First-principles data

Formula	Symmetry	Case	Theory	Remark	Result
bare a-Al2O3	-	ligand transfer O* + PCl3 → O-PCl2* + Cl*, which hands Cl to a top Al atom (originally bonded to 3 O), 1.11 nm² supercell	r2SCAN+rVV10	one patch of a glass that a learned potential made	ΔZPE of adsorption before reaction 0.02 eV; ZPVE correction to ΔE_rxn (product relative to separated reactants) 0.03 eV
Sb2Te3	R-3m, no. 166	tetradymite structure, [0001] tension, transverse and shear stresses relaxed	r2SCAN+rVV10	-	true stress at 12.5% elongation 1.25 GPa; true stress at 15% elongation 1.14 GPa
two-Si-coordinated N dangling bond with extra H near the interface of Si3N4 and the polar faces of GaN	-	depth 4.6 Å in a-Si3N4 from interface 2 with the N face (000-1) of GaN	hybrid DFT (HSE06)	one site in one model; a lower structure may be missing; a form with H as a separate proton is probably lower; not checked against measurements	binding energy of H relative to a free H atom (positive if bound), charge state 0 before and after binding 4.75 eV
hydroxylated HfO2 (monoclinic) (-111), 2.3 terminal + 2.3 bridging OH/nm^2	-	reaction O-H* + V(NMe2)4 → O-V(NMe2)3* + HNMe2 (first ligand exchange), 1.31 nm² supercell	RPBE//r2SCAN+rVV10	r2SCAN+rVV10 missed its lab check on barriers; a lower path may exist; the path ends above the lowest product, and the step's own rise may be far lower	overall energy barrier including desorption (largest rise from any state to a later one) 1.47 eV